Calculated properties

Crystal & Symmetry & System & Method & Result \\
\hline
LiNiP$_2$O$_7$ & C2, #5 & biaxial ε$_∥$ = -0.8%, (100) plane & DFT-r2SCAN & net magnetic moment μ 0.09 μB per atom \\
ZrPtS$_2$Se$_2$ & - & freestanding sheet, uniaxially strained in-plane by +0.75%, normal to a shortest lattice vector & DFT-PBE & cell parameter a 3.688 Å; unit cell dimension b 6.095 Å; mean distance to the closest neighbouring atom 2.492 Å; thickness excluding van der Waals radii 3.303 Å; shortest Zr nearest-neighbour distance 2.507 Å; distance from zirconium to the furthest atom in its first coordination sphere 2.772 Å \\